Calculated properties

| crystal | case | method | remark | result |
|---|---|---|---|---|
| reaction SiH3CH3* → SiH2CH3* + H* on Si-terminated MnP-type RhSi(011) (axes b < a < c) precovered with 4.4 PF3 per nm² | 1.58 nm² surface supercell | harmonic transition-state theory on r²SCAN+rVV10//rev-vdW-DF2 | the same calculation in rev-vdW-DF2 missed its lab check on clean surfaces' barriers | log10 of the forward rate constant in s⁻¹ at 200 °C 11.6; log10 of the forward rate constant in s⁻¹ at 300 °C 11.5; log10 of the forward rate constant in s⁻¹ at 400 °C 11.3; log10 of the reverse rate coefficient in s⁻¹ per surface site at 300 °C, for unit coverages of the reacting species 6.7 |
| reaction CH3OH* → CH3* + OH* on Ru(10-15) precovered with 1.8 acac per nm² | 1.69 nm² cell, acac: acetylacetonate | harmonic transition-state theory on RPBE//rev-vdW-DF2 | the barrier may be too high, as the path starts above the reactants' lowest state | log10 of the forward rate constant in s⁻¹ at 200 °C -6.4; log10 of the forward rate constant in s⁻¹ at 300 °C -3.0; log10 of the forward rate constant in s⁻¹ at 400 °C -0.6; log10 of the reverse rate coefficient in s⁻¹ per surface site at 300 °C, for unit coverages of the reacting species -11.8; log10 of the reactive uptake coefficient at 300 °C, excluding site blocking by the layer -15.7 |
| the reaction Ni(EtCp)2* → Ni(EtCp)* + (EtCp)* on Al-terminated NiAl(100) | - | harmonic transition-state theory on r²SCAN+rVV10//rev-vdW-DF2 | the same calculation in rev-vdW-DF2 missed its lab check on barriers; DFT didn't follow the whole path | log10 of the forward rate constant in s⁻¹ at 200 °C 13.0; log10 of the forward rate constant in s⁻¹ at 300 °C 13.1; log10 of the forward rate constant in s⁻¹ at 400 °C 13.1; log10 of the reverse rate coefficient in s⁻¹ per surface site at 300 °C, for unit coverages of the reacting species -20.0; common logarithm of the reaction probability per molecule striking the surface from the gas at 300 °C 0.0 |
| elementary step CH3O* → HCHO* + H* on the N-terminated (10-11) surface of ε-phase TaN | - | harmonic transition-state theory on RPBE//rev-vdW-DF2 | - | log10 of the forward rate constant in s⁻¹ at 200 °C 1.7; log10 of the forward rate constant in s⁻¹ at 300 °C 3.6; log10 of the forward rate constant in s⁻¹ at 400 °C 4.9; log10 of the reverse rate coefficient in s⁻¹ per surface site at 300 °C, for unit coverages of the reacting species -1.3 |